tetragonal MnFeSe$_2$ [P$\bar{4}$m2], at 300 kelvin by r2SCAN+rVV10 → median group velocity v$_g$ of the heat carriers in the direction of maximum thermal conductivity 1.5 km s⁻¹, median lifetime of heat-carrying phonons along the direction of highest thermal conductivity 24 ps
InSiTe3 [P-31m], at 600 K by r2SCAN+rVV10 → median group velocity v$_g$ of the heat carriers in the direction of maximum thermal conductivity 1.6 km s⁻¹, median lifetime of heat-carrying phonons along the direction of highest thermal conductivity 7.6 ps
rhombohedral CuAlP$_2$S$_6$ [R3], at 600 kelvin by r2SCAN+rVV10 → median group velocity v$_g$ of the heat carriers in the direction of maximum thermal conductivity 3.2 km s⁻¹, median lifetime of heat-carrying phonons along the direction of highest thermal conductivity 8.3 ps
orthorhombic MgTiN$_2$ [Pnma], at 600 kelvin by r²SCAN → median group velocity v$_g$ of the heat carriers in the direction of maximum thermal conductivity 4.8 km s⁻¹, median lifetime of heat-carrying phonons along the direction of highest thermal conductivity 4.3 ps